Simulation summary

Within r2SCAN+rVV10, a free-standing (001) film of 6 cation layers cut from polar orthorhombic (Pca21) ZrO2 (polar axis c, with 2 H2O taken up on each face and 1 × (H⁺ taken off on the positive face and H⁺ added on the negative face) per 27 Å² cell) (remark: not checked against measurements; sensitive to the arrangement of H; the k-mesh can miss a band edge) is found to have an ionisation energy of the positively polarised face of 6.04 eV, an ionization potential of the negatively polarized surface of 5.53 eV, an electron affinity χ of the positively poled surface of 1.72 eV, an EA (negative polar face) of 1.21 eV and a calculated band gap (counting any surface states) of 4.3 eV. Within GGA-PBEsol, interstitial Cl diffusion in θ-aluminum oxide (path: the lowest for long-range travel along one line, charge -1) (remark: not checked against measurements) is found to have a lowest eigenvalue of the saddle-point elastic dipole tensor relative to the orientation-averaged ground state (positive for lattice expansion) of -15.2 eV, an intermediate principal component of the activation elastic dipole, saddle point minus orientation-averaged ground state (positive if it expands the crystal) of -2.0 eV and a largest principal value of the saddle-point elastic dipole tensor relative to the orientationally averaged ground-state dipole tensor (positive for lattice expansion) of 15.3 eV. zinc and hafnium co-doped AlN, rocksalt phase, at 4.17% and 4.17% of the cation sites, respectively (stress-free, one quasi-random Al44Zn2Hf2N48 cell) was studied in r²SCAN (remark: the same calculation in r2SCAN+rVV10 missed its lab check), where its ΔE vs. wurtzite (B4) equals 351.2 meV per formula unit. A Ga atom (bonded to 5 O; to 4 O without the defect; 3.90 Å from the defect) at an O vacancy (charge 0; the missing O was bonded to 3 Ga; nearest metals Ga at 1.6 Å, Ga at 1.6 Å, Ga at 1.9 Å, Ga at 3.4 Å and Ga at 3.5 Å) in a-Ga2O3 was studied in r²SCAN (remark: such values missed their lab check; a learned potential made the glass; the sign means little, as η is near 1), where its ⁷¹Ga QCC (C_Q) equals 20.5 MHz and its η (EFG) equals 0.95. Within r2SCAN+rVV10, cluster of 5 Rh atoms on freestanding single-layer MoS2 with one S vacancy per 16 top-layer S sites (lowest heaped or upright form) is found to have a shortest Rh-Rh distance in the cluster of 2.41 Å, a shortest interatomic distance to S in the surface of 2.21 Å, a qB(cluster) of 0.26 e, a net spin magnetization of the cluster by Hirshfeld partitioning of 2.5 μB and an adhesion energy from a single-point free-cluster reference at the supported geometry (positive if bound) of 9.07 eV. Within CCSD(T)//ωB97X-D3(BJ), the gas-phase reaction e + MgCl(NCO) → NCO⁺ + MgCl + 2e (remark: not checked against measurements) is found to have a thermodynamic energy threshold E_thr at 0 K of 16.47 eV. An O atom (neighbours Ga at 1.82 Å (which has 3 O), Ga at 2.01 Å (5 O), In at 2.28 Å (6 O), Zn at 2.28 Å (4 O); 5.49 Å from the defect) at an O vacancy (charge +1; the missing O was bonded to 1 Ga and 3 Zn; nearest metals Zn at 2.1 Å, Zn at 2.2 Å, Zn at 2.5 Å, Ga at 2.5 Å and Ga at 3.1 Å) in amorphous phase of In-Ga-Zn-O with 1:3:6 cation stoichiometry was studied in r²SCAN (remark: not checked against measurements; a learned potential made the glass; this form is never the stable one in HSE06), where its isotropic ¹⁷O hyperfine constant a_iso equals -21.3 MHz, its smallest-magnitude principal component of the oxygen-17 hyperfine interaction equals -8.7 MHz, its intermediate-magnitude ¹⁷O A-tensor principal component equals -9.0 MHz and its ¹⁷O hyperfine principal value (largest in magnitude) equals -46.3 MHz. Within DD-PBE0, oxygen vacancy (V_O) in amorphous indium gallium zinc oxide with In:Ga:Zn = 3:1:1 (168-atom sample no. 6, Fermi level at the conduction band minimum, against ½O2) (remark: a learned potential made the glass; not checked against measurements) is found to have an E_f + Em (lowest formation energy, long-range migration barrier), q = +2 of 4.05 eV. the gas-phase dissociative electron attachment e⁻ + AlH2(NEtMe) → AlH2⁻ + NEtMe was studied in ωB97M-V//ωB97X-D3(BJ) (remark: not checked against measurements), where its thermodynamic energy threshold E_thr at 0 K equals 2.96 eV. Within r2SCAN+rVV10//rev-vdW-DF2, the reaction NH3* → NH2* + H* on Ru(0001) precovered with 2.0 tmm per nm² (1.02 nm² cell, tmm: trimethylenemethane) (remark: the same calculation in rev-vdW-DF2 missed its lab check on clean surfaces' barriers) is found to have an activation barrier relative to the adsorbed reactant of 1.07 eV, an Ea of the reverse step, with the products adsorbed apart as the reference of 1.57 eV and a transition-state destabilization relative to the clean surface, both energies referenced to the gas (positive = less stable) of 0.21 eV. gas-phase abstraction from Al(CH3)3 by atomic chlorine to form Al(CH2)(CH3)2 and HCl was studied in PW6B95-D3(BJ) on a saddle from the learned potential OrbMol-v2 (remark: not checked against measurements; DFT didn't confirm this saddle), where its E_elec(TS) − E_elec(separated reactants) on the doublet surface equals -37.3 kJ mol⁻¹. wurtzite Al0.67Sc0.33N containing 8.33 at.% yttrium relative to total cations ((0001) film at +3% biaxial strain, one quasi-random Al28Sc16Y4N48 cell, single domain) was studied in r2SCAN+rVV10 (remark: not checked against measurements; functionals disagree widely), where its piezoelectric tensor component e33 equals 3.78 C/m2. Interstitial Ru in diamond cubic Si (Fd-3m) (charge -1, spin 1/2, about D2d symmetry, nucleus: Si with 4 Si at 2.31 to 2.35 Å, 4.75 Å from the atom with the most spin, mean of 4 alike) was studied in HSE (remark: the isotropic part lacks core polarization), where its ²⁹Si a_iso equals 4.52 MHz and its axial component b of the ²⁹Si hyperfine tensor (A∥ = a + 2b) equals -0.08 MHz. Within optB88-vdW//rev-vdW-DF2, dissociation of adsorbed C2H5 into CH3CH* and H* on Si-terminated TaSi2(10-12) (remark: the same calculation in rev-vdW-DF2 missed its lab check) is found to have an activation barrier relative to the adsorbed reactant of 0.77 eV. a free-standing (001) film of 7 cation layers cut from polar orthorhombic (Pca21) Hf0.5Zr0.5O2 (polar axis c, Hf and Zr in alternate planes, bare, faces named by its polarization as cut) was studied in r2SCAN+rVV10 (remark: not checked against measurements; the film left that phase as it relaxed, and what it became depends on the search), where its mean cation–O bond length for 2-coordinate O on the negatively polarized surface equals 2.03 Å, its average net Bader charge of O with 2 cation neighbors at the P− surface equals -1.28 e, its mean cation–O bond length for 3-coordinate O on the negatively polarized surface equals 2.06 Å, its average net Bader charge of O with 3 cation neighbors at the P− surface equals -1.28 e, its mean cation–O bond length for 4-coordinate O on the negatively polarized surface equals 2.24 Å and its average net Bader charge of O with 4 cation neighbors at the P− surface equals -1.37 e. O on Sb's site in zinc-blende GaSb (F-43m) (with the pure elements as reservoirs) was studied in HSE (remark: an unsure finite-size correction; not checked against measurements), where its defect formation enthalpy with the Fermi energy at midgap equals -0.14 eV, its stable charge state q at midgap EF equals -1 e, its formation energy E_f of the defect with charge +1 for a Fermi level at the top of the valence band equals -0.35 eV and its formation energy E_f of the defect with charge -1 for a Fermi level at the top of the valence band equals 0.30 eV. Within PBEsol on HSE06 geometries, Al on Hf's site next to F on O's site in monoclinic HfO2 (P21/c) (charge +1, spin 1/2, on the O site with 3 Hf at a mean 2.08 Å, about C1 symmetry, nucleus: Hf with 6 O at 2.02 to 2.23 Å and 1 F at 2.21 Å, 2.19 Å from the atom with the most spin) (remark: a lower, rearranged state exists) is found to have a spin density integrated over the atom's Voronoi cell of -0.003 electrons. Within r2SCAN-D4//ωB97X-D3(BJ), dissociative electron capture by Zr(OH)3 in the gas phase giving Zr(OH)2 + OH⁻ (remark: not checked against measurements; a ground state's spin is unsure) is found to have a thermodynamic energy threshold E_thr at 0 K of 3.97 eV. Within HSE06 (relaxed in HSE06), self-trapped holes (a peroxide at charge +2) in amorphous In-Ga oxide (In:Ga = 1:2) (remark: a learned potential made the glass; not checked against measurements, and a related check on crystals missed) is found to have a std. dev. of the (+2/0) CTL over VBM sites of 0.19 eV, a std. dev. of the (+2/+1) CTL over VBM sites of 0.21 eV, a std. dev. of the (+1/0) CTL over VBM sites of 0.24 eV, a s.d. across sites at the valence band maximum of the transition energy level ε(+2/0), with the VBM as the energy zero of 0.14 eV, a s.d. across sites at the valence band maximum of the transition energy level ε(+2/+1), with the VBM as the energy zero of 0.19 eV and a s.d. across sites at the valence band maximum of the transition energy level ε(+1/0), with the VBM as the energy zero of 0.18 eV. W in place of one Al atom 5.8 Å below the Al-terminated RuAl(100) surface was studied in BEEF-vdW on rescaled rev-vdW-DF2 geometries (remark: the same calculation in rev-vdW-DF2 missed its lab check on pure metals), where its substitution energy of W for Al relative to bulk W and bulk Al equals 0.38 eV. Within DFT-LDA, the perovskite phase of SrTiO3 ((001) film at -2% biaxial strain, space group I4cm, pseudocubic axes a ≤ b) (remark: the same calculation in r2SCAN+rVV10 missed its lab check; the cell is polar, so this may be a frozen ferroelectric's response; r2SCAN+rVV10 missed a lab check of how strain shifts anatase's soft mode; omits the quantum motion that keeps real SrTiO3 non-polar) is found to have a soft-mode frequency along the a axis of 151 1/cm, a soft-mode frequency along the b axis of 151 1/cm, a soft-mode frequency (E ∥ c) of 149 1/cm, a proportion of the ionic dielectric response along a arising from the soft phonon of 0.30, a relative weight of the soft mode in the phonon part of the permittivity (E ∥ b) of 0.30 and a ratio of the soft-mode dielectric strength to the ionic permittivity along c of 0.75. gaseous SrS⁺ (doublet, cation of: strontium monosulfide) was studied in ωB97X-D3(BJ), where its zero-point energy correction equals 0.023 eV and its vibrational wavenumber in the harmonic approximation equals 366 1/cm. Within rev-vdW-DF2, Bi adatom on a freestanding 1T-phase ZrSe2 monolayer (remark: a carrier spreads over the cell; its spin or shape changed in this method; not checked against measurements) is found to have a formation energy for q = 0 with μ_Bi = E(bulk Bi) of 1.45 eV. An O atom (bonded to 1 In and 2 Ga at 1.81 to 2.25 Å) in a-InGaZnO4 (defect-free, quenched sample 5) was studied in r²SCAN (remark: such values missed their lab check; a learned potential made the glass), where its ¹⁷O quadrupolar coupling constant C_Q equals 5.58 MHz and its η (EFG) equals 0.62. Within scalar-relativistic MP2, an isolated Ti⁰–Nb⁰ atom pair (lowest electronic state found, relative to the separate atoms) (remark: not checked against measurements; less sure, as one determinant describes the pair poorly) is found to have an interaction potential at an internuclear distance of 0.8 Å of 301.8 eV, an interaction potential at an internuclear distance of 1.8 Å of -1.866 eV and an interaction potential at an internuclear distance of 2 Å of -2.397 eV. Within HSE06 on r2SCAN+rVV10 geometries, the P21/c phase of Hf0.5Zr0.5O2 (clamped to the polar phase's (001) plane at +3% biaxial strain, in its own lowest orientation, one quasi-random Hf16Zr16O64 cell) (remark: not checked against measurements) is found to have a relative energy with respect to the ferroelectric Pca2_1 film of -128.7 meV per formula unit. the gas-phase dissociation AsH(NMe2)⁺ → As(NMe2)⁺ + H was studied in ωB97M-V//ωB97X-D3(BJ) (remark: not checked against measurements), where its dissociation energy at 0 K equals 2.97 eV. Within HISS, a H interstitial adjacent to the vacancy (H_i–V_Ge) in Ge (germanium) (net spin 0 μB at charge -1 and 1 μB at charge -2) (remark: the spin is unsure) is found to have a configuration coordinate displacement ΔQ for the -1/-2 transition of 2.82 amu^½ Å and a largest shift in atomic position between the relaxed -1 and -2 charge states of 0.13 Å. Within r2SCAN+rVV10, the etch step *NbF + *F → NbF2(g) (the Nb is an adatom, and takes F from the terrace) on Nb(110) with 0.8 F/nm² on the terrace (1.23 nm² cell) (remark: not checked against measurements; a higher saddle may lie on the way; the open-shell product is less sure) is found to have an overall activation barrier including product desorption (maximum energy increase from any state to a subsequent one) of 4.60 eV. 2,2,6,6-tetramethyl-3,5-heptanedione (enol) adsorbed on bare Cu2O(111) (coverage 0.81 per nm², intact) was studied in r2SCAN+rVV10 (remark: at best metastable, as a reacted form is lower in r2SCAN+rVV10), where its shortest bond from adsorbate O to surface Cu equals 1.92 Å, its largest-magnitude change in O-H bond length on adsorption (signed) equals -0.034 Å, its largest-magnitude change in C-O bond length on adsorption (signed) equals 0.025 Å and its maximum adsorption-induced C–C bond length change equals -0.015 Å. Within a collision-limit estimate on CCSD(T)//PBE0-D3(BJ) with Lindemann falloff, the gas-phase reaction CH2CHNH2 → CH2CHNH + H (remark: not checked against measurements) is found to have a log10 of the upper-bound rate coefficient in s⁻¹ (300 °C, 100 Pa N2 buffer gas) of -17.3. V_W point defect in a suspended 2H-WSe2 monolayer was studied in HSE (remark: not checked against measurements), where its formation energy of the neutral defect relative to bulk bcc W equals 6.10 eV, its formation energy at q = 0 under tungsten-rich conditions equals 6.10 eV and its formation energy at q = 0 under selenium-rich conditions equals 4.15 eV.